Q: What does transition-state theory on RPBE//r²SCAN+rVV10 give for the reaction Sn (adatom) + Ge (top layer) → Sn (top layer) + Ge (adatom) (an adatom's exchange into the top layer) on clean 2×1 Si(001) with all top-layer sites occupied by germanium (lateral cell area of 2.36 nm²) (remark: not checked against measurements; a spin crossing wasn't calculated; its electronic state is in doubt)?
A: The log10 of the rate constant of crossing the barrier in s⁻¹ (400 °C) is 5.7, the log10 of the rate constant of crossing the barrier in s⁻¹ (600 °C) is 7.4, the log10 of the rate constant of crossing the barrier in s⁻¹ (800 °C) is 8.4 and the log10 of the rate constant of crossing the barrier in s⁻¹ (1000 °C) is 9.1.

Task: estimate the HSE06 result for V_O defect in amorphous In-Ga-Zn oxide, In/Ga/Zn = 4/2/3 (number of atoms: 168, sample index: 1) (remark: a learned potential made the glass; not checked against measurements).
Answer: long-range migration barrier from the deepest site (charge +2) 1.66 eV

Task: estimate the transition-state theory on optB88-vdW//r²SCAN+rVV10 result for the reaction N-H* + Ru(EtCp)2 → N-Ru(EtCp)* + EtCpH (Ru(EtCp)2 = bis(ethylcyclopentadienyl)ruthenium) at a full inhibitor layer of CF3COOH (bound by CF3COOH + NH2* → C2O2F3* + NH3; 3.4 per nm²) on a-Si₃N₄ surface bearing 4.3 NH₂ groups and 4.3 NH groups per nm² (1.16 nm² surface unit cell, gas-phase pressure of 10 Pa) (remark: not checked against measurements; its edge-sharing tetrahedra may be unusually reactive; one patch of a glass that a learned potential made; the slab has a lower form; with estimated vibrations).
Answer: log10 of the net rate per site in s⁻¹, ignoring competing reactions (150 °C) -36.2, log10 of the net rate per site in s⁻¹, ignoring competing reactions (250 °C) -29.6 and log10 of the net rate per site in s⁻¹, ignoring competing reactions (350 °C) -25.0

Task: estimate the TASK on r²SCAN geometries result for R3m InGaZnO₄ with 25% of the Zn atoms replaced by Al (3.1×10²¹ cm⁻³) (crystal with separate Ga and Zn layers, neutral dopants in a periodic supercell, undoped r2SCAN lattice parameters, without SOC) (remark: not checked against measurements).
Answer: shift of the conduction band edge on doping (aligned at the host's cores) -0.171 eV, spectral weight kept by the conduction band edge 99 % and share of the conduction band edge on Al 1.3 %